| Crystal | Symmetry | Case | Method | Remark | Result |
|---|---|---|---|---|---|
| NiVBaSb2 | I-4m2 | - | GGA-PBEsol | - | density of states within about 0.4 eV of the Fermi level 0.678 states/eV per atom; spin polarisation near the Fermi level 37.12 %; largest spin moment on one atom 1.352 μB |
| Mo3Nb2Hf | P4/mmm | - | GGA-PBEsol | - | elastic constant C33 313.4 GPa; elastic constant C44 43.05 GPa; Drude plasma energy (mean over directions) 7.116 eV; Drude plasma energy (in the basal plane) 7.494 eV; Drude plasma energy (along c) 6.291 eV; resistivity times mean free path, ρλ (mean over directions) 6.330 10⁻¹⁶ Ω m² |
| NbLu2PO8 | P-42m | - | r²SCAN | - | calculated band gap 3.7 eV |
| KRbNaAs | F-43m | - | GGA-PBEsol | without LO-TO splitting | highest zone-center phonon 126 cm⁻¹ |
| PtHf3S7Te | R3m | - | r²SCAN | - | calculated smallest direct gap 0.729 eV |
| Ba2BeN2 | I4/mmm | +0.75% uniaxial strain along [100] | PBEsol+D3(BJ) | without LO-TO splitting | highest zone-center phonon 1209 cm⁻¹ |
| W3RuCN3 | P-6m2 | - | HSE | - | calculated band gap 0.0 eV |
| Sc2SSe2 | Immm | external pressure of 1 GPa | PBEsol on HSE06 bands + SOC | - | electron mobility at 300 K (mean over directions) 99.97 cm²/(V s); hole mobility at 300 K (mean over directions) 155.9 cm²/(V s) |